Calculated properties

Li14O14Pd3Rb2 in Immm, #71 was studied in DFT-r2SCAN, where its E_form equals -1.6 eV atom⁻¹.

Within DFT-r2SCAN, MnSbV in F-43m, #216 is found to have a Mn–Sb nearest-neighbor distance of 2.64 Å and a V–Mn nearest-neighbor distance of 2.64 Å.

Within DFT-r2SCAN, FeHf2Si2 in P4/mbm, #127 is found to have a Hf 5d PDOS per atom integrated over occupied states of 3.3, a hafnium 5d band centre (filled states only, Fermi level at zero) of -2.66 eV, a Fe 3d PDOS per atom integrated over occupied states of 6.8, an iron 3d band centre (filled states only, Fermi level at zero) of -2.28 eV, a Si 3p PDOS per atom integrated over occupied states of 3.0 and a silicon 3p band centre (filled states only, Fermi level at zero) of -3.78 eV.

Ca3MgNi8 in R3m was studied in DFT-r2SCAN, where its free-carrier plasma frequency equals 2.84 eV, its root mean square (RMS) electron velocity on the Fermi surface equals 2.47 ×10⁵ m/s, its ρλ equals 16.8 ×10⁻¹⁶ Ω m², its lowest free-carrier plasma energy equals 2.57 eV, its largest intraband plasma frequency equals 2.97 eV and its ρλ along the most favorable axis equals 15.7 ×10⁻¹⁶ Ω m².

MnSe4TiZr in Cm, #8 was studied in DFT-r2SCAN, where its magnetic polarization J equals 0.23 T and its spin polarization of the density of states at the Fermi level equals -88 %.

Within r²SCAN+rVV10, Cs2NbIBr5 in I4mm is found to have a magnetic moment of 0.1 μ_B/atom.

Within DFT-HSE06, CuFe3O16P4 in Pm, #6 is found to have a highest Fe on-site moment magnitude within atom-centered spheres of 4.05 μ_B and a highest O on-site moment magnitude within atom-centered spheres of 0.10 μ_B.

Sc2CoPdGa4 in Amm2 was studied in DFT-r2SCAN (remark: metallic, and in good metals electrons carry most of the heat), where its B/G equals 2.21, its compressional wave velocity equals 5.14 km/s, its transverse wave speed c_T equals 2.73 km/s, its mean acoustic wave velocity equals 3.05 km/s, its θ_D equals 360 K and its κ_L,min equals 0.92 W m-1 K-1.

Na2SSe2Zr in C2/m, #12 was studied in DFT-r2SCAN, where its average Bader charge of Na equals 0.86 e, its average Bader charge of Zr equals 2.15 e, its average Bader charge of Se equals -1.27 e and its average Bader charge of S equals -1.33 e.

Within DFT-HSE06, FeH6MgRb2 in P-3m1, #164 is found to have a calculated direct gap E_g^dir of 3.70 eV and a calculated E_gap with SO coupling of 3.67 eV.

Within r²SCAN+rVV10, Br8CsK2Tc in P2/m, #10 is found to have an EFG V_zz (Cs) of 4.04 ×10²¹ V/m², a cesium electric field gradient (EFG) asymmetry parameter of 0.01, a modulus of the cesium nuclear quadrupole coupling e²Qq/h of 0.335 MHz, a frequency of the uppermost Cs NQR line of 0.072 MHz, an EFG V_zz (K) of -1.33 ×10²¹ V/m² and a potassium electric field gradient (EFG) asymmetry parameter of 0.01.

Within DFT-r2SCAN, Mo14NbV in Cmmm, #65 is found to have a real permittivity ε′ at 633 nm of -1.1 and an absorptive part ε_2 of the complex permittivity for 633 nm light of 30.